First-principles data

Formula  Case  Method  Remark  Isotropic ⁶⁷Zn hyperfine coupling a [MHz]  Axial ⁶⁷Zn hyperfine coupling b (A∥ = a + 2b) [MHz]
wurtzite zinc monoxide  Ru_{Zn} center, charge 0, spin 2, about Cs symmetry, nucleus: Zn with 4 O at 1.96 to 1.97 Å, 3.15 Å from the atom with the most spin, mean of 2 alike  DD-PBE0 on HSE06 geometries  the isotropic part lacks core polarization  -0.94  -0.23